When the etch step Br2(g) → Br (on a further Si and a further Si) + Br (on a further Si), with the surface's Si-Si parted (the first reaction of Br2 near the Si-Si back bond of (*Si)2SiBr2; once the site has reacted with 1 HBr) on (2×1)-reconstructed Si(100) surface with each dimer atom capped by a single H (1.18 nm² slab model) is calculated with rev-vdW-DF2//r2SCAN+rVV10 (remark: r2SCAN+rVV10 missed its lab check on barriers; a lower path may exist; another bond may react more easily), the activation energy from the adsorbed state is 0.36 eV, the TS energy relative to isolated reactants is -0.09 eV, the ΔE‡_rev is 0.53 eV and the effective activation energy E<sub>a</sub>,eff (greatest rise from any state to any later state) is 0.36 eV. We ran PBEsol on r2SCAN geometries on amorphous La<sub>2</sub>O<sub>3</sub> with one added Ge atom (charge q = +2, average of all cells) (remark: not checked against measurements; a learned potential made the glass; a saddle is unconfirmed; a lower path may be missing; the glass settles at the lowest site, which raises the barrier) and found that its diffusion barrier for 10 Å of travel starting at the global-minimum site is 5.62 eV. When the dissociation step *Rh(PF<sub>3</sub>)<sub>2</sub> → *Rh(PF<sub>3</sub>) + *PF<sub>3</sub> on the (100) facet of Rh is calculated with RPBE//rev-vdW-DF2 (remark: a ligand is bound by another atom than usual; an earlier saddle may be higher; the top lies below the separated reactants or products), the activation energy from the adsorbed reactant is -0.16 eV. We ran a mean-field microkinetic model on r2SCAN+rVV10//rev-vdW-DF2 (worse than guessing on published processes) on thermal ALD of CoSi<sub>2</sub> on Si-terminated CoSi<sub>2</sub>(111) using Co(Me-amd)2 followed by SiH<sub>2</sub>I<sub>2</sub> (doses: 10 Pa for 2 s then 100 Pa for 10 s, with 5 s purges, Me-amd: N,N'-dimethylacetamidinate) (remark: this model missed its lab check; growth from the precursor alone may be false; the precursor already loosens a ligand as it lands; the model has no sink for the precursor's carbon, so any that stays limits growth; the precursor may be bound too weakly, as this method favours another spin; no growth of CoSi2, with solid C favoured; that may be false, as this functional puts deposition too far uphill) and found that its net Co GPC at 100 °C is 0.00 atoms/nm² and its net Si GPC at 100 °C is 0.00 atoms/nm². We ran DD-PBE0 on HSE06 geometries on Si on La's site in hexagonal La2O3 [P-3m1] (charge 0, spin 1/2, about Cs symmetry, nucleus: La with 7 O at 2.35 to 2.76 Å, 4.06 Å from the atom with the most spin, mean of 2 alike) (remark: hardly checked against measurements for such a metal; this charge is never the stable one; probably depends on the cell's size; the orbital term is left out, and may be large; the isotropic part lacks core polarization) and found that its A<sub>iso</sub>(¹³⁹La) is 13.1 MHz and its ¹³⁹La dipolar hyperfine term A<sub>dip</sub> (A∥ = A<sub>iso</sub> + 2A_dip) is -0.23 MHz. We ran PBEsol ΔSCF on r2SCAN+rVV10 geometries on an N atom (in NH2; bonded to 2 H, and to 2 Cu of the surface; one of 2 alike) of the adsorbed product of the step N2H4 → NH2* + NH2* (N2H4 dissociates at its N-N bond) on adsorbate-free Cu (100) facet (0.99 nm⁻² coverage) (remark: the product may have lower forms) and found that its N 1s core-level binding energy (CLBE, Fermi-level reference, aligned to one measured peak) is 397.73 eV. We ran harmonic transition-state theory on rev-vdW-DF2 on the reaction Si3H8* → SiH3SiH2SiH2* + H* on Si-terminated MnP-type RhSi(011) (axes b < a < c) precovered with 4.4 PF3 per nm² (lateral cell area: 1.58 nm²) (remark: this method missed its lab check on clean surfaces' barriers; the saddle has no imaginary mode on a rigid slab) and found that its log10 of the reverse reaction rate per site in s⁻¹ at unit coverages and 300 °C is 8.5. We ran PBEsol ΔSCF on HSE06 geometries on a Hf atom (bonded to 6 O at 1.99 to 2.23 Å; 4.7 Å from the defect's centre; 1.6 Å into the amorphous HfO2 from the interface) at an O vacancy with added H (charge +3; 1.2 Å into the amorphous HfO2 from the interface) in a stack of amorphous HfO2 on amorphous Al2O3 (remark: atoms' shifts narrowly missed their lab check; one small model of the interface; includes a wider rearrangement of the stack; atoms move off their sites; the passivant doesn't stay bonded at the defect; the frozen core made Hf's shifts 21% too large in test molecules) and found that its Hf 4f core-level shift with respect to the mean binding energy in the interior of a-HfO<sub>2</sub> without the defect is 0.31 eV, its initial-state Hf 4f CLS vs. the mean line of the defect-free a-HfO<sub>2</sub> interior is 0.23 eV and its final-state relaxation component of the hafnium 4f photoemission shift from the average line inside the amorphous HfO<sub>2</sub> before the defect is introduced is 0.08 eV.